Q: What does r2SCAN-D4//ωB97X-D3(BJ) give for the gas-phase dissociative electron attachment e⁻ + ZrCl4(NCMe) → ZrCl3(NCMe) + Cl⁻ (NCMe: acetonitrile) (remark: not checked against measurements)?
A: The thermochemical threshold at 0 K is 0.76 eV.

Task: estimate the HISS result for a Si dangling bond (backed by three C) with added SH near the interface of Al2O3 on 4H-SiC(0001) (0.9 Å into the 4H-SiC from interface 1, the Si face, (0001), of 4H-SiC against Al2O3) (remark: one site in one model; the site was built around H, so may be tight; a lower structure may be missing; the passivant also bonds to other atoms; the passivant doesn't stay bonded at the defect; the defect moves or rebonds away from this site; its depth differs with its charge; not checked against measurements).
Answer: binding energy of SH at the defect relative to a free SH radical (positive if bound), same charge +1 before and after 0.21 eV and binding energy (positive if bound) relative to a free SH radical (Fermi level at the VBM of 4H-SiC) 1.24 eV

Task: estimate the rev-vdW-DF2 result for ZrHI3 at Al-terminated ZrAl3(110) (D0₂₃ phase) (remark: this method missed its lab check).
Answer: formation energy (reference species: Zr(s), HI(g), H2(g)) -6.54 eV

Q: What does r2SCAN give for Ru substituting for Ni at the Σ5 (310)[001] symmetric tilt grain boundary in fluorite NiSi2 (solute concentration at the boundary of 1 atom/0.92 nm²) (remark: not checked against measurements; the fracture surfaces are metastable; the cut leaves faces that lie above the crystal's plain ones)?
A: The Δ(2γ_int) per solute atom in the Rice-Wang model, solute at its most stable site on either fracture surface (negative = embrittling) is 0.29 eV, the change in ideal work of separation per area, solute in its most stable free-surface site on either side is 0.05 J m⁻² and the surface segregation energy from a substitutional site in bulk NiSi2, solute at its most stable site on either fracture surface (negative if bound) is 0.33 eV.